Task: estimate the r2SCAN meta-GGA result for rhombohedral La₄YMg₂ (space group R-3m).
Answer: elastic stiffness C11 55.5 GPa, elastic stiffness C12 25.9 GPa, elastic stiffness C13 15.0 GPa, elastic stiffness C33 73.2 GPa, elastic stiffness C44 14.7 GPa and elastic stiffness C14 8.1 GPa

Task: estimate the r2SCAN meta-GGA result for Cu6ZnAl5 (space group Immm).
Answer: elastic stiffness C11 244 GPa, elastic stiffness C12 133 GPa, elastic stiffness C13 34.9 GPa, elastic stiffness C22 138 GPa, elastic stiffness C23 129 GPa and elastic stiffness C33 249 GPa

Q: What does r²SCAN+rVV10 give for AgIO3 (space group Pbca)?
A: The elastic stiffness C44 is 14.3 GPa, the elastic stiffness C55 is 26.5 GPa and the elastic stiffness C66 is 11.2 GPa.

Task: estimate the r²SCAN+rVV10 result for monoclinic cesium uranyl bromide (Cs₂UO₂Br₄) (space group P2₁/c).
Answer: elastic stiffness C44 8.2 GPa, elastic stiffness C55 6.3 GPa, elastic stiffness C66 4.2 GPa, elastic stiffness C15 0.3 GPa, elastic stiffness C25 0.6 GPa and elastic stiffness C35 0.1 GPa